DFT results

* Zr2FePd (P4/mmm), spins parallel: DFT (PBEsol) density of states within about 0.4 eV of the Fermi energy 0.897 states/eV per atom, DOS spin polarization near E_F 11.97 %, largest on-site spin moment 1.116 μB
* Zr2PdAuGa2 (P3m1), P3m1 order with 25% unlike pairs: HSE06 hybrid DFT density of states within about 0.4 eV of the Fermi energy 0.393 states/eV per atom
* copper metagermanate (P21/c), -1.5% biaxial strain in the (001) plane: r2SCAN meta-GGA density of states within about 0.4 eV of the Fermi energy 0.433 states/eV per atom, strain energy 3.868 meV atom⁻¹, average of the two in-plane principal stresses (tension taken as positive) -3.944 GPa
* MoIr3 (Cmcm): r2SCAN meta-GGA density of states within about 0.4 eV of the Fermi energy 0.602 states/eV per atom
* Mn6Fe3Co2Ni (Cm), +1.5% biaxial strain in the (001) plane: HSE06 hybrid DFT density of states within about 0.4 eV of the Fermi energy 0.753 states/eV per atom, strain energy 7.898 meV atom⁻¹, average of the two in-plane principal stresses (tension taken as positive) 8.179 GPa
* Co3PtNi2 (I41/amd): r2SCAN-L density of states within about 0.4 eV of the Fermi energy 1.003 states/eV per atom, DOS spin polarization near E_F -67.97 %, largest on-site spin moment 1.797 μB
* NiRuAl3 (Cmmm): HSE06 hybrid DFT density of states within about 0.4 eV of the Fermi energy 0.346 states/eV per atom
* lithium superoxide (Pa-3), at 5 GPa: r2SCAN meta-GGA density of states within about 0.4 eV of the Fermi energy 1.147 states/eV per atom
* Cr5B3 (I4/mcm), at 3 GPa: AM05 density of states within about 0.4 eV of the Fermi energy 0.810 states/eV per atom
* NbW (Cmmm): DFT (PBEsol) density of states within about 0.4 eV of the Fermi energy 0.721 states/eV per atom
* Sc3HfCo4 (Pmmm), spins ferromagnetic: DFT (PBEsol) density of states within about 0.4 eV of the Fermi energy 0.579 states/eV per atom, DOS spin polarization near E_F 15.69 %, largest on-site spin moment 0.487 μB
* Cu2CrGeSe4 (Pmn21): GAM density of states within about 0.4 eV of the Fermi energy 0.405 states/eV per atom, DOS spin polarization near E_F 94.12 %, largest on-site spin moment 3.851 μB
* Ag8CuSn3 (P3m1): M06-SX (remark: doubtful) density of states within about 0.4 eV of the Fermi energy 0.205 states/eV per atom
* SrCoPdO6 (P-31c): DFT (PBEsol) density of states within about 0.4 eV of the Fermi energy 0.616 states/eV per atom, DOS spin polarization near E_F -45.39 %, largest on-site spin moment 1.176 μB, E − E(P312 ordering) -0.571 meV atom⁻¹
* LaYMnRh2 (Pmmm): r2SCAN meta-GGA density of states within about 0.4 eV of the Fermi energy 0.670 states/eV per atom, DOS spin polarization near E_F -16.57 %, largest on-site spin moment 4.027 μB
* Sc2RuAu (P4/mmm): r2SCAN meta-GGA density of states within about 0.4 eV of the Fermi energy 0.504 states/eV per atom
* Sr2Mg2ZnHg3Si4 (Pm): r2SCAN meta-GGA density of states within about 0.4 eV of the Fermi energy 0.148 states/eV per atom, E_rel (reference: Cm ordering, 39% unlike pairs) 0.360 meV atom⁻¹
* La4AsSe7 (P-4m2), on the lattice of La4AsTe7: DFT-LDA density of states within about 0.4 eV of the Fermi energy 0.225 states/eV per atom
* Sn3Pb3C4Ge2 (P3m1), at 1 GPa: r2SCAN meta-GGA density of states within about 0.4 eV of the Fermi energy 0.171 states/eV per atom
* Ba7Y3C2 (Cmmm): r2SCAN meta-GGA density of states within about 0.4 eV of the Fermi energy 1.400 states/eV per atom
* ordered W0.0625Mo0.9375 (Pm-3m): WC density of states within about 0.4 eV of the Fermi energy 0.655 states/eV per atom
* Ta3Pt2Ni (P21/m), on the lattice of Zr3Pt2Ni: DFT (PBEsol) density of states within about 0.4 eV of the Fermi energy 0.878 states/eV per atom
* Ge5Si5C2 (Cm), +2.4% uniaxial strain along [010], other dimensions held: BLYP density of states within about 0.4 eV of the Fermi energy 0.105 states/eV per atom
* NbWTa2Te8 (Pmm2): vdW-DF-cx density of states within about 0.4 eV of the Fermi energy 0.625 states/eV per atom
* SrLi6Zn4 (P-6m2): DFT (PBEsol) density of states within about 0.4 eV of the Fermi energy 0.488 states/eV per atom
* Fe8Au (Immm), spins alternating (001) planes: HSE03 (remark: doubtful: the cells may differ in a second way, such as a distortion that only some of them made, so their differences needn't come from the stated change) density of states within about 0.4 eV of the Fermi energy 0.646 states/eV per atom, largest on-site spin moment 2.994 μB
* YBa2Ag3O6 (P4/mmm), at 4 GPa: r2SCAN-L density of states within about 0.4 eV of the Fermi energy 0.113 states/eV per atom
* HfTaNb2S8 (C2/m), +3% biaxial strain in the (100) plane: r2SCAN meta-GGA density of states within about 0.4 eV of the Fermi energy 0.419 states/eV per atom
* Cu3RuF7 (Cm): TASK density of states within about 0.4 eV of the Fermi energy 0.576 states/eV per atom, DOS spin polarization near E_F -96.41 %, largest on-site spin moment 0.673 μB
* MoCl4 (Cmmm): rev-vdW-DF2 density of states within about 0.4 eV of the Fermi energy 0.588 states/eV per atom, largest on-site spin moment 1.071 μB
* MgZr2ScRu2 (I4mm): DFT (PBEsol) density of states within about 0.4 eV of the Fermi energy 0.667 states/eV per atom
* Nb3W6Ta2Mo (Immm), at 1.5 GPa: DFT (PBEsol) density of states within about 0.4 eV of the Fermi energy 0.562 states/eV per atom